First-principles data

BaSr2Mn2Si4O14 [C2] / PBEsol+DMFT / largest long-lived d-shell local moment in the paramagnetic state 3.917 μ_B / maximum short-time (τ = 0) d-shell moment 3.996 μ_B
Ti2PtAl3 (10-10) surface [P63/mmc], 4.5 Å film / PBEsol+DMFT / largest long-lived d-shell local moment in the paramagnetic state 0.561 μ_B / maximum short-time (τ = 0) d-shell moment 1.712 μ_B / quasi-particle mass in units of the bare band mass 1.424